orthorhombic Ga3Al2P3S3 in #25, phosphorus vacancy (VP), site 1c at 0.5 0 0.74; r2SCAN with HSE06 band edges (remark: further charges may be stable); unpaired electron number in the q = +3 state 0.00; unpaired electron number in the q = +1 state 0.00; unpaired electron number in the q = 0 state 1; unpaired electron number in the q = -1 state 0.00; unpaired electron number in the q = -3 state 0.00
D019 WIr3 in P63/mmc, (10-11) surface, ending in 2 Ir over WIr; DFT (r2SCAN); change in distance of the outermost Ir atoms from the slab midplane on relaxation -0.14 Å
KNp(SO4)2 in P-1, (010) surface, ending in O over O and K; DFT (r2SCAN); surface energy γ 0.2 J m-2
MgTaBiO6 in #136, randomly substituted solid solution; hybrid DFT (HSE06); calculated band gap 2.3 eV
tetragonal K4ThMo4O16 in #88; DFT (r2SCAN); calculated band gap 4.5 eV
HfNiCuIn in F-43m, (100) surface, ending in half a plane of NiCu over HfIn; DFT (r2SCAN); change in distance of the outermost Ni atoms from the slab midplane on relaxation -0.29 Å; change in distance of the outermost Cu atoms from the slab midplane on relaxation -0.13 Å
zinc-blende GaSb in #216, cobalt interstitial defect (Co_{i}), in the growth that favours it most; r2SCAN+rVV10 with HSE06 band edges (remark: further charges may be stable); formation energy (charge +1, Fermi level at VBM) 1.89 eV; formation energy (charge -1, Fermi level at VBM) 3.78 eV
ZnTi(BO3)2 in P21/c, Zn vacancy, in the growth that favours it most; r2SCAN with HSE06 band edges; defect formation energy at mid-gap 1.73 eV
Sr2ZnBiN in P21/m, (100) surface, ending in N over 2 Sr; r2SCAN+rVV10; E_CBM − E_SS (lowest unoccupied surface state) 0.12 eV; mean of the two principal surface stresses (tension positive) 1.0 N/m
Mn3Al2B2 in Cmmm, (061) surface, ending in B over Mn; DFT (r2SCAN); surface energy γ 1.7 J m-2
β-WP2, paired P-on-W and W-on-P antisites, charge: 0; DFT (r2SCAN); energy cost of swapping two nearby atoms 4.58 eV
tetragonal BaPtSi3 in #107, (101) surface, Si termination above Pt and, on the other side, Ba termination above Si; DFT (r2SCAN); mean surface energy γ 1.08 J m-2; mean direction-averaged surface stress (tensile positive) 2.0 N/m